First-principles data

At the HISS level, FeZr2Si3 (P6_3/mmc) shows a volume of 14 Å^3/atom.
According to PET-MAD-S 1.6+D3(BJ) (machine-learned potential), AgInTeS (I212121) (-2% uniaxial strain along [100]) has a volume of 28 Å^3/atom.